Computed values

When elpasolite AlNaRb2F6 (Fm-3m, No. 225) is calculated with r²SCAN, the bulk modulus B is 50 GPa.
We ran r²SCAN on Ag2YSi2 (I4/mmm, No. 139) and found that its bulk modulus B is 106 GPa.
We ran r²SCAN on NbLiB3H (Cm, No. 8) (spin polarization neglected) and found that its bulk modulus B is 98 GPa.
When ordered Mg0.5Zn1.5IrPt (P4/mmm, No. 123) is calculated with r²SCAN, the bulk modulus B is 192 GPa.